At the DFT-HSE06 level, Cd2Hg2S2TeSe (Pm) (uniaxial strain ∥ [001]: +0.8%) shows a calculated E_g of 0.0 eV. At the DFT-HSE06 level, Sc3InGa2N6 (P3m1) shows a calculated E_g of 2.4 eV. According to GLLB-SC, LiBiZr2Se6 (Pmm2) (at 1 GPa) has a calculated E_g of 1.2 eV. According to DFT (LDA), TiV3O8 (Cm) (under biaxial strain of -2.4% in the (001) plane) has a calculated E_g of 0.0 eV.